DFT results

tetragonal BaCo2Si2 (I4/mmm) by r²SCAN -> mass density 5.536 g/cm³, ⟨dNN⟩ 2.462 Å, cell parameter a 3.900 Å, c-axis length 12.28 Å, average of the 16 shortest interatomic distances from the Ba site 3.520 Å
rhombohedral Ba2AuAl2 (R-3m) by optB86b-vdW (remark: doubtful: it includes the strain energy of another functional's geometry) -> formation energy per atom -0.4 eV per atom
rhombohedral Mg2SnSiO6 (R3) by rigid-ion Morse (force field) -> polycrystalline shear modulus in the Voigt-Reuss-Hill approximation 74.29 GPa, polycrystalline Young's modulus (Hill) 193.5 GPa, largest normal-mode wavenumber at the simulation cell's Brillouin-zone center 830.1 1/cm, Poisson's ratio (Voigt–Reuss–Hill average) 0.302, longitudinal sound velocity vl (polycrystalline) 7.477 km s⁻¹, transverse acoustic velocity vT in polycrystalline form 3.980 km s⁻¹
hexagonal NiGe (P6_3/mmc) by HSE06 -> calculated VBM–CBM gap 0.0 eV
tetragonal MgZnSn2As4 (I-4) by HSE06 -> calculated VBM–CBM gap 0.9 eV
Zr6PtCu (Pm-3) by LDA -> volume 19 Å³/atom
orthorhombic HfIr2Ga (Fmmm) by OFR2 -> electronic density of states near the Fermi level (within about 0.4 eV) 0.226 states/eV per atom
LaPtCu4 (P-6m2) by PBEsol -> C33 224.7 GPa, C44 37.51 GPa, polarization-averaged intraband plasma energy 4.206 eV, ħω_p,ab 3.391 eV, Drude plasma frequency for light polarized along c 5.483 eV, orientation-averaged ρλ product 14.97 10⁻¹⁶ Ω m²
cubic Ta2WCo (Fm-3m) by HSE06 -> bulk modulus B 223 GPa
CuPt2NiAl4 (Cmmm) by HSE06 -> electronic density of states near the Fermi level (within about 0.2 eV) 0.252 states/eV per atom
monoclinic Hf2ZrTi3N6 (C2/m), +0.8% uniaxial strain along [100] by r²SCAN -> cell parameter a 5.455 Å, lattice parameter b 9.358 Å, c-axis length 5.352 Å, mass density 8.732 g/cm³, ⟨dNN⟩ 2.173 Å, minimum first-shell coordination distance d_min of Hf 2.224 Å
tetragonal HfZr4Cu (P4/mmm) by HSE06 (remark: without LO-TO splitting) -> ω_max(Γ) 192 1/cm
rhombohedral HgCd4SeTe4 (R3m) by r²SCAN -> mass density 6.060 g/cm³, ⟨dNN⟩ 2.783 Å, cell parameter a 4.583 Å, c-axis length 56.02 Å, average of the 4 shortest interatomic distances from the Hg site 2.829 Å
rhombohedral KRb2YI6 (R-3) by PBEsol+D3(BJ)-ATM (remark: doubtful: it relaxed to a cell whose proportions differ from the given one's by over 8%) -> electron band mass 1.38 m_e
monoclinic Al3PAsSb (Cm) by PET-OMAD-S (machine-learned potential) -> Debye temperature from elastic constants 361.3 K
Ru5NiAl6 (P4/mmm) by MS0 -> electronic density of states near the Fermi level (within about 0.4 eV) 0.629 states/eV per atom
orthorhombic HfWPt4 (Pmmm) by PET-OMat-S (machine-learned potential) (remark: without LO-TO splitting) -> ω_max(Γ) 175 1/cm
cubic Sc3InO (Pm-3m) by LDA -> electronic density of states near the Fermi level (within about 0.2 eV) 0.587 states/eV per atom
ScNi4Au (F-43m), +3.6% uniaxial strain along [111], other dimensions held by PET-MAD-S 1.6 (machine-learned potential) -> strain energy Es 13.21 meV atom⁻¹, applied uniaxial stress (σ > 0 for tension) 8.770 GPa
monoclinic ordered Ta0.25Nb0.75Pd2 (C2/m) by r²SCAN -> volume 16 Å³/atom
monoclinic Sr2GeO4 (P2_1/m) by RS-DDH -> calculated minimum direct band gap 6.739 eV
hexagonal YPd2Al (P6_3/mmc), at 6 GPa by HSE12 -> lowest Γ-point phonon frequency excluding acoustic modes (imaginary reported as negative) 80.26 1/cm
orthorhombic TiNbSi2 (Pmc2_1) by PET-OMat-S (machine-learned potential) -> volume 15 Å³/atom
orthorhombic SiH3Br (Cmc2_1), at 2 GPa by HSE06+D3 -> maximum distance from Br to its first-shell neighbors 2.240 Å, ΔV/V -17.93 %
tetragonal Mg6In2N (P4/mmm) by MACE-MPA-0 (machine-learned potential) -> polycrystalline shear modulus in the Voigt-Reuss-Hill approximation 26.12 GPa, polycrystalline Young's modulus (Hill) 66.76 GPa, C11 76.19 GPa, C12 41.29 GPa, C13 37.19 GPa, C33 68.42 GPa
monoclinic ScAg3As2O8 (C2/m) by TASK (remark: doubtful) -> direction-averaged hole mass mh (harmonic mean) 4.369 m_e
orthorhombic Pb3Si3Ge2 (Pmm2) by BEEF-vdW -> volume 29 Å³/atom
rhombohedral GeC (R-3m), -0.5% biaxial strain in the (0001) plane by SCAN+rVV10 -> calculated VBM–CBM gap 0.7 eV
trigonal Al3P2Sb (P3m1) by PET-OMAD-S+D3(BJ) (machine-learned potential) -> isotropic average of the lattice thermal conductivity tensor at 300 K 24.16 W/mK, κ_lat ⊥ c at 300 K 28.96 W/mK, lattice thermal conductivity κL along c at 300 K 14.55 W/mK, isotropic average of the lattice thermal conductivity tensor at 300 K in the absence of isotopic disorder 24.36 W/mK
tetragonal Cu2ZnHfS4 (I-42m) by SevenNet-0 (machine-learned potential) -> C44 23.76 GPa, Poisson's ratio (Voigt–Reuss–Hill average) 0.379, longitudinal sound velocity vl (polycrystalline) 4.257 km s⁻¹, transverse acoustic velocity vT in polycrystalline form 1.881 km s⁻¹, Debye temperature from elastic constants 232.0 K
MoN (P63/mmc), +0.75% uniaxial strain along [0001] by HSE12 -> electronic density of states near the Fermi level (within about 0.2 eV) 0.249 states/eV per atom, strain energy Es 1.212 meV atom⁻¹, applied uniaxial stress (σ > 0 for tension) 5.074 GPa
rhombohedral LiRuBr6 (R-3) by r²SCAN (remark: not the ground state) -> lowest Γ-point phonon frequency excluding acoustic modes (imaginary reported as negative) 58.44 1/cm